Calculated properties

According to rMS-RPBEl, Cr5Rh [P4/mmm] (remark: doubtful) has a ΔH<sub>f</sub> of 0.04 eV atom⁻¹. At the BEEF-vdW level, Zr<sub>3</sub>Mn<sub>2</sub>Pd [P4/mmm] (remark: doubtful: it includes the strain energy of another functional's geometry) shows a ΔH<sub>f</sub> of -0.31 eV atom⁻¹.